DFT results

r²SCAN+rVV10 gives CoCp2 adsorbed on bare α-quartz SiO2(0001), closed by siloxane bridges (coverage 0.70 per nm², intact) a nearest nonbonded approach of adsorbate H to surface O of 2.61 Å, a largest change in cobalt-carbon bond length on adsorption of 0.073 Å and a largest Δr(C–C) upon adsorption of 0.037 Å.